At the DD-PBE0 on HSE06 geometries level, Vac_{Hf}–W_{Hf} in monoclinic hafnium dioxide (P2₁/c) (charge -1, spin 1/2, about C1 symmetry, nucleus: Hf with 7 O at 2.05 to 2.26 Å, 3.63 Å from the atom with the most spin) (remark: this charge is never the stable one; the isotropic part lacks core polarization) shows an isotropic ¹⁷⁷Hf hyperfine coupling a of -1.63 MHz and an axial ¹⁷⁷Hf hyperfine coupling b (A∥ = a + 2b) of 0.09 MHz.
According to PBEsol on HSE06 geometries, W_{Hf}–C_{O} in hafnium zirconate (HfZrO₄) (Pc) (polar orthorhombic phase, Hf and Zr in alternate (001) planes, charge +1, spin 1/2, on the O site with 2 Hf and 1 Zr at a mean 2.11 Å, about C1 symmetry, nucleus: Hf with 6 O at 2.03 to 2.23 Å and 1 C at 2.36 Å, 2.36 Å from the atom with the most spin) (remark: hardly checked against measurements for such a metal; this charge is never the stable one; the isotropic part lacks core polarization) has an isotropic ¹⁷⁷Hf hyperfine coupling a of -8.55 MHz and an axial ¹⁷⁷Hf hyperfine coupling b (A∥ = a + 2b) of -0.30 MHz.